Calculated properties

[TASK] β-KP₂BiSe₆, neutral bismuth-on-selenium antisite (Bi_Se) (site 5 of 6), 40 atoms/cell: total magnetization of the cell = 1 μB, largest single-site spin moment (m_max) = 0.419 μB
[r2SCAN meta-GGA] vanadium titanium tantalum oxide (VTiTaO₆) (P4₂nm), neutral vanadium-on-titanium antisite, 36 atoms/cell: total magnetization of the cell = 9 μB, largest single-site spin moment (m_max) = 1.555 μB
[MS-PBEl] sodium uranium oxide (Na₄UO₅) (I4/m), neutral sodium self-interstitial (Naᵢ), 40 atoms/cell: total magnetization of the cell = 0.999 μB, largest single-site spin moment (m_max) = 0.275 μB
[HISS] rutile vanadium dioxide (P4₂/mnm), rhodium on the vanadium site (Rh_V), 1 of 8 replaced: total magnetization of the cell = 6 μB, largest single-site spin moment (m_max) = 1.161 μB